{"formula": "amorphous GaZnO_x (Ga/Zn = 5/1)", "case": "Zn atom (bonded to 4 O; to 5 O without the defect; 2.27 Å from the defect) at an O vacancy (charge 0; the missing O was bonded to 2 Ga and 1 Zn; nearest metals Ga at 1.4 Å, Ga at 1.6 Å, Zn at 2.3 Å, Ga at 2.8 Å and Ga at 3.2 Å)", "xc": "LAK on r2SCAN geometries", "remark": "such values missed their lab check; a learned potential made the glass", "quadrupole coupling C_Q of ⁶⁷Zn [MHz]": 24.6}